{"formula": "ordered Sr0.5Ca0.5O", "sg": "P-3m1", "case": "P-3m1-type order, 12% pairs of dissimilar atoms", "xc": "HSE06", "formation energy from the elements [eV atom⁻¹]": -2.74}
{"formula": "LaAgZn2", "sg": "Fm-3m", "xc": "rSCAN", "formation energy from the elements [eV atom⁻¹]": -0.25}
{"formula": "C2H12Ga2N2", "sg": "P21/c", "xc": "r2SCAN+D4+SOC", "formation energy from the elements [eV atom⁻¹]": -0.11}
{"formula": "ScNbN2", "sg": "P-3m1", "xc": "r²SCAN", "formation energy from the elements [eV atom⁻¹]": -1.72}
{"formula": "Ag3Sb2", "sg": "Ibam", "xc": "LDA", "remark": "doubtful: it includes the strain energy of another functional's geometry", "formation energy from the elements [eV atom⁻¹]": 0.12}
{"formula": "Cd7PbS7Se", "sg": "R3m", "xc": "r2SCAN-L", "remark": "doubtful: it includes the strain energy of another functional's geometry", "formation energy from the elements [eV atom⁻¹]": -0.73}
{"formula": "Pd3WSSe4", "sg": "P3m1", "xc": "rev-vdW-DF2", "formation energy from the elements [eV atom⁻¹]": 0.00}
{"formula": "HgCu5", "sg": "P-62m", "xc": "PET-MAD-S 1.6 (machine-learned potential)", "formation energy from the elements [eV atom⁻¹]": 0.11}